DFT results

DFT (r2SCAN) run on Dy1 Pt3 Si2 (#74), (121)-oriented surface finished: work function = 4.43 eV
DFT (r2SCAN) run on Ta2V3C4 (C2/m) finished: volume = 10.6 Å³/atom
phonons alone in r²SCAN, at 300 K run on ZrNb2C3 (P-3m1) finished: mean free path of electrons at 300 K in r2SCAN = 4.3 nm
hybrid DFT (HSE06) run on Cd1 Cu2 Ge1 Se1 Te3 (#8) finished: computed band gap = 0.65 eV
HSE06+D3 run on Al1 K1 Te2 (#140) finished: volume = 29.6 Å³/atom
hybrid DFT (HSE06) run on Li2MgSiSe4 (Pmn21) finished: computed least direct gap = 3.53 eV
hybrid DFT (HSE06) run on Y4Zr3O12 (P1) finished: magnetic moment = 0.00 μB/atom
PET-MAD run on Mg2 Sm2 Zn15 (#166), (0001)-oriented surface finished: adsorption energy of whole N2 by a learned potential, which relaxed the structures = -0.37 eV
DFT (r2SCAN) run on B8 F32 Ga7 Ru1 (#1) (remark: the magnetic order is undecided) finished: magnetic moment = 0.06 μB/atom
r²SCAN+rVV10 run on Cu2 Sn1 Te4 Tl2 (#72), (123)-oriented surface finished: surface energy = 0.36 J/m2
r²SCAN+U run on Sr12ZnCo5Si12O42 (P1) finished: shear modulus = 44 GPa, Young's modulus = 114 GPa
HSE06 with spin-orbit coupling where it matters, at 300 K run on Pr1 Rb1 Te4 (#125), carriers: electrons (remark: without spin-orbit coupling) finished: density-of-states mass of the electrons in HSE06 = 2.05 mₑ
RPBE run on Ag1 In4 Ni1 (#123), (101)-oriented surface (remark: relaxed again to a volume 9% larger than its try's) finished: adsorption energy of H by RPBE = -0.009 eV, adsorption energy of CO by RPBE = -0.91 eV, adsorption energy of H less that of CO by RPBE = 0.90 eV
DFT (r2SCAN) run on N1 O4 Tb1 (#39) finished: formation energy = -1.82 eV/atom
DFT (r2SCAN) run on Al3 Gd1 (#194), (30-31)-oriented surface finished: surface energy = 1.30 J/m2
DD-r²SCANH with spin-orbit coupling run on As1 In1 Te1 Zn1 (#31) finished: computed band gap = 1.16 eV
r²SCAN+rVV10 run on P1 Sc2 Te1 (#166) finished: magnetic moment = 0.00 μB/atom
DFT (r2SCAN) run on Ta5NbC6 (C2/m), dilute Sb solute finished: heat of solution of Sb = 4.87 eV, heat of solution of Sb at saturation = 4.87 eV, change of volume by one atom of Sb = 4.7 Å³
HSE06 (on a learned potential's structures, which DFT didn't relax again where its forces were small, with any size correction from that potential's own relaxations, and in HSE06's lattice) run on C1 Ga3 Ge1 N3 (#6) finished: migration barrier for interstitial Cu along the easiest path, by HSE06 = 0.861 eV
DFT (r2SCAN) run on Ga7 Mn9 (#99) finished: formation energy = -0.20 eV/atom
GW (G₀W₀@r²SCAN) run on Ge1 Pt1 S1 (#29), start: r²SCAN finished: computed band gap = 1.45 eV
DFT (r2SCAN) run on Mg2 Pd5 Th1 (#139), (114)-oriented surface (remark: on (114), C next to Th, H to Pd) finished: energy of CH4's fragments side by side in r2SCAN = 0.22 eV
r²SCAN+rVV10 run on beryllium telluride (BeTe) (#216) finished: electrons' distance to the next band at their edge = 0.67 eV, holes' least distance to the next band, among the states near their edge = 0.00 eV, hole mass in the lightest direction = 0.41 mₑ, hole mass in the heaviest direction = 0.41 mₑ, distance from the holes' edge to the other spin's = 0.00 eV, holes' distance to the next band at their edge = 0.00 eV
DFT (r2SCAN) run on Ru2 Sc7 Te2 (#44) finished: formation energy = -0.75 eV/atom